Calculated properties

zinc-blende GaAs (F-43m), As on Ga's site, charge +1, spin 1/2, about Td symmetry, nucleus: As with 3 Ga at 2.47 to 2.48 Å and 1 As at 2.54 Å, with the most spin, mean of 4 alike
functional: DFT-HSE06
C_Q(⁷⁵As): 130 MHz
electric field gradient asymmetry parameter: 0.00
integrated spin magnetization in the atom's Voronoi volume: 0.165 electrons
PAW-sphere s spin population of the atom: 0.008 electrons
l = 1 component of the spin population in the atom's PAW sphere: 0.083 electrons